Task: estimate the MACE-MPA-0+D3(BJ) (machine-learned potential) result for Mo4SSe5Te2 (P1) (remark: without LO-TO splitting).
Answer: highest zone-center phonon 377 cm-1

Task: estimate the rVV10 result for Se2SnZn (R3m) (at 1 GPa) (remark: without LO-TO splitting).
Answer: highest zone-center phonon 229 cm-1